First-principles data

diamond-cubic germanium (Fd-3m, No. 227), Bi_Ge-Vac_Ge associate, at the measured lattice, charge -2, spin 1/2, about Cs symmetry, nucleus: Ge with 4 Ge at 2.45 to 2.46 Å, 4.24 Å from the atom with the most spin, mean of 2 alike
functional: PBEsol on HSE06 geometries
remark: probably depends on the cell's size; sensitive to the k-mesh; the isotropic part lacks core polarization
isotropic ⁷³Ge hyperfine constant: -3.04 MHz
⁷³Ge anisotropic hf coupling A_aniso (A∥ = A_iso + 2A_aniso): -1.00 MHz

α-quartz germanium(IV) oxide, point defect Y_Ge, charge 0, spin 1/2, about C1 symmetry, nucleus: Ge with 4 O at 1.74 Å, 3.69 Å from the atom with the most spin
functional: HSE06
remark: a lower, rearranged state exists; the isotropic part lacks core polarization
isotropic ⁷³Ge hyperfine constant: 0.60 MHz
⁷³Ge anisotropic hf coupling A_aniso (A∥ = A_iso + 2A_aniso): -0.05 MHz

zinc-blende SiGe, point defect Cd_Si, an ordered alloy, charge -1, spin 1/2, about Cs symmetry, nucleus: Ge with 3 Si at 2.36 to 2.39 Å and 1 Cd at 2.52 Å, 4.14 Å from the atom with the most spin, mean of 2 alike
functional: DD-PBE0 on HSE06 geometries
remark: sensitive to the k-mesh; the isotropic part lacks core polarization
isotropic ⁷³Ge hyperfine constant: -3.16 MHz
⁷³Ge anisotropic hf coupling A_aniso (A∥ = A_iso + 2A_aniso): -1.99 MHz